ZrCuSiAs-type LaMnAsO (P4/nmm, tetragonal) / r²SCAN+rVV10 / misfit strain for the best simple symmetry-preserving match to Fe(001): 1.5 %